isolated Ti adatom on Ag(111) under 1.5% biaxial tensile strain / r²SCAN+rVV10 / shortest distance to an Ag atom at the most stable adsorption site 2.73 angstrom / had at the global-minimum site (zero at the clean surface's outermost atom) 2.05 angstrom / Bader charge at the most stable site 0.83 e / adatom local spin magnetic moment, magnitude, by Hirshfeld analysis at the energetically most favourable site 2.44 Bohr magnetons / energy in the hcp hollow less that in the fcc hollow -0.007 eV